A neutral Hg-site vacancy (V_{Hg}) in stannite-type Cu2HgGeS4 (in-plane strain: +1.5% biaxial, plane: (001), cell size: 32 atoms, μ_i = μ_i(pure element)) was studied in DFT-PBEsol, where its formation energy equals 1.17 eV.